* an isolated pair of neutral Ca and Mn atoms, lowest electronic state found: scalar-relativistic r²SCAN E<sub>HOMO</sub> at R = 1.8 Å -3.43 eV, E<sub>HOMO</sub> at R = 2 Å -3.06 eV, E<sub>HOMO</sub> at R = 2.2 Å -2.73 eV, E<sub>HOMO</sub> at R = 2.4 Å -3.30 eV, E<sub>HOMO</sub> at R = 2.6 Å -3.27 eV, E<sub>HOMO</sub> at R = 2.8 Å -2.96 eV
* isolated neutral Be–N diatomic system, lowest of the calculated electronic states: scalar-relativistic r²SCAN E<sub>HOMO</sub> at R = 1.2 Å -5.60 eV, E<sub>HOMO</sub> at R = 1.3 Å -5.95 eV
* an isolated pair of neutral P and K atoms, lowest electronic state found: scalar-relativistic r²SCAN E<sub>HOMO</sub> at R = 0.45 Å -7.03 eV, E<sub>HOMO</sub> at R = 0.5 Å -5.88 eV, E<sub>HOMO</sub> at R = 0.6 Å -3.83 eV, E<sub>HOMO</sub> at R = 0.7 Å -3.09 eV, E<sub>HOMO</sub> at R = 0.8 Å -3.94 eV, E<sub>HOMO</sub> at R = 0.9 Å -3.54 eV
* an isolated pair of neutral Be and Ar atoms, lowest electronic state found: scalar-relativistic r²SCAN E<sub>HOMO</sub> at R = 0.07 Å -3.03 eV, E<sub>HOMO</sub> at R = 0.1 Å -3.19 eV, E<sub>HOMO</sub> at R = 0.125 Å -3.07 eV, E<sub>HOMO</sub> at R = 0.15 Å -3.02 eV, E<sub>HOMO</sub> at R = 0.2 Å -2.95 eV, E<sub>HOMO</sub> at R = 0.25 Å -2.88 eV